r2SCAN and r2SCAN+rVV10 predicts that IrSbSe₄ (C2/m) has a static dielectric constant of 17.7.
r2SCAN predicts that TiRuIrAl (F-43m) has an electron Frohlich coupling of 0.151, an electron polaron binding of 6.2 meV, an electron polaron mass of 0.47 m_e, a hole Frohlich coupling of 0.109, a hole polaron binding of 4.4 meV and a hole polaron mass of 0.24 m_e.
HSE06 gives YSnF₇ (P2₁/c) an electronic permittivity of 2.12, a refractive index of 1.46, a birefringence of 0.005, a reflectance below the gap of 0.035 and an electronic polarisability of 8.49 Å³ per formula unit.
r2SCAN with spin–orbit coupling gives n-type carriers in Ba₂CdB₆O₁₂ (R3̄) a Seebeck coefficient at 600 K (doping 1e+18 per cm³) of -510 μV/K, a Seebeck coefficient at 600 K (doping 1e+19 per cm³) of -314 μV/K and a Seebeck coefficient at 600 K (doping 1e+20 per cm³) of -136 μV/K.
r2SCAN+U and HSE06 gives Co₂FeGeO₆ (R3) an elastic constant (C15) of -1.3 GPa.
r2SCAN with spin–orbit coupling gives p-type transport in Ba₂ZnSb₂ (Ibam) (remark: The undoped crystal's own electrons and holes change the coefficient by 10 μV/K or more up to 10¹⁹ per cm³ at 600 K and up to 10¹⁹ at 900 K, and the second set's often at heavier doping and lower temperature too. Those values hang on the gap, and on giving electrons and holes the same relaxation time. r2SCAN usually makes a gap too narrow. HSE06 gives these bands a gap of 0.58 eV) a Seebeck coefficient at 900 K (doping 1e+18 per cm³) of 58 μV/K, a Seebeck coefficient at 900 K (doping 1e+19 per cm³) of 175 μV/K, a Seebeck coefficient at 900 K (doping 1e+20 per cm³) of 242 μV/K and a Seebeck coefficient at 900 K (doping 1e+21 per cm³) of 101 μV/K.
r2SCAN+rVV10 gives chalcopyrite silver gallium telluride a highest phonon frequency of 217 cm-1, a highest longitudinal phonon frequency at gamma of 217 cm-1, a mean phonon frequency of 117 cm-1, a Debye temperature of the mean phonon frequency of 224 K, a widest phonon gap of 46 cm-1 and a zero point energy of 21.7 meV/atom. Experiment gives it a Debye temperature of 212 K (chalcopyrite).
r2SCAN gives Cu₄ZnFeGe₂S₈ (Amm2) (at 600 K) a cubic forces at classical thermal displacements percent of harmonic of 30, a four phonon percent of heat carrying phonons scattering of 25 and a tunnelling percent of conductivity of 7.